We ran r2SCAN's harmonic phonons, and in part a learned potential's expansion of a structure that it relaxed and DFT didn't on ScAl3C3 in Pnma and found that its zero-point correction to E_g calculated with r2SCAN phonons is -88 meV, its ΔE_g(300 K) vs. the clamped-nuclei gap (r²SCAN phonons) is -71 meV and its slope of E_g(T) near 300 K with phonons from r2SCAN is 0.043 meV/K.